DFT results

With r²SCAN + spin-orbit coupling, we obtain for MgSr2As2 (space group Ibam, #72) a spin-splitting energy ΔE (VB) of 0.00 meV, a VB spin-splitting coefficient α of 0.00 eV Å, a conduction-band spin splitting of 0.00 meV and a linear spin-splitting coefficient of the conduction band of 0.00 eV Å. With DFT (r2SCAN), we obtain for Ag8Sc (space group I4/mmm, #139) a D(EF) of 0.40 per eV per atom. With r²SCAN+U, we obtain for V2ZrCaO7 (space group C2, #5) a net magnetization of 0.18 Bohr magnetons per atom. With DFT (r2SCAN), we obtain for Hf4C2Te (space group R-3m, #166) an electric field gradient Vzz at C of 0.07 ×10²¹ V/m², an EFG asymmetry (C) of 0.00, an electric field gradient Vzz at Te of 16.5 ×10²¹ V/m² and an EFG asymmetry (Te) of 0.00. With hybrid DFT (HSE06), we obtain for CsAgTc2O8 (space group C2/m) a computed direct band gap of 3.39 eV and a computed band gap with SOC of 3.31 eV. Calculations on Mo2Be3B2 (space group C2/m) with DFT (r2SCAN) yield a real part of the dielectric function at 633 nm of 3.7 and an imaginary part of the dielectric constant at a wavelength of 633 nm of 21. With r²SCAN+rVV10, we obtain for BPS4 (space group I222) an electric field gradient Vzz at B of -0.068 ×10²¹ V/m², an EFG asymmetry (B) of 0.39, an unsigned quadrupole coupling constant (QCC) of B of 0.066 MHz, a highest B NQR frequency of 0.034 MHz, an electric field gradient Vzz at P of -0.148 ×10²¹ V/m² and an EFG asymmetry (P) of 0.93. With DFT (r2SCAN), we obtain for Ca2LaGaN (space group P4/mmm) a first-neighbor distance r(Ca–N) of 2.43 angstrom, a first-neighbor distance r(La–N) of 2.52 angstrom and a first-neighbor distance r(La–Ga) of 3.44 angstrom. Calculations on RhW2B2 (space group Immm, #71) with DFT (r2SCAN) yield an electric field gradient Vzz at W of -3.04 ×10²¹ V/m², an EFG asymmetry (W) of 0.33, an electric field gradient Vzz at Rh of 1.61 ×10²¹ V/m², an EFG asymmetry (Rh) of 0.55, an electric field gradient Vzz at B of -0.45 ×10²¹ V/m² and an EFG asymmetry (B) of 0.38. Calculations on C12H13NO6 (space group P-1) with r²SCAN+rVV10 yield an energy separation between the two highest valence bands of 0.35 eV. Calculations on AlGaAg3 (space group Cmcm, #63) with DFT (r2SCAN) yield a spectral extent of optical hyperbolicity of 0.00 eV and an average interband ε₂ between 800 and 2500 nm of 55. With DFT (r2SCAN), we obtain for Sn4In5Sr2 (space group C2/m, #12) a reflectivity at 450 nm of 67 %, a reflectivity at 550 nm of 66 %, a reflectivity at 633 nm of 66 % and a reflectivity at 650 nm of 66 %.